Calculated properties

Zr (zirconium) (P63/mmc, hexagonal), Te_Zr at the (0001) I2 stacking fault by DFT-r2SCAN → distance from Te to its nearest atom (on the site nearest the fault plane) 3.152 Å, distance from Te to its nearest atom (far from the fault) 3.173 Å, relaxation volume (far from the fault) -4.6 Å³
Si (elemental silicon) (Fd-3m, cubic), substitutional Te on the Si site at the 90° Shockley partial dislocation, Burgers vector 1/6⟨112⟩, line along ⟨110⟩, glide plane (111), core structure: glide set, with the double-period reconstruction, one defect per 15.4 Å of line by DFT-r2SCAN → distance from Te to its nearest atom (at the core, charge +1) 2.59 Å, Löwdin charge of Te (at the core, charge +1) 0.33 e, Hirshfeld moment of Te (at the core, charge +1) 0.09 μB, distance of its best site from the core's centre (charge +1) 2.7 Å, excess Voronoi volume of its best site in the clean core (charge +1) 3.5 %